{"compound": "PdSi", "space_group": "Pnma", "method": "PBEsol on rescaled r2SCAN geometries", "remark": "not checked against measurements", "bulk ballistic conductance per area at 300 K (along [010]) [×10¹⁵ S/m²]": 0.499}